Computed values

* monoclinic hafnium dioxide, W substituting for Hf paired with a Hf monovacancy, N↑ − N↓ equivalent to 0 μB at q = -2 and 1 μB at q = -3: HISS (remark: such barriers missed their lab check, and real ones can be far lower) E<sub>b</sub>,n (classical, CC diagram, q = -2 before capture) 0.44 eV, Marcus activation energy for electron capture by the defect in charge state -2 0.32 eV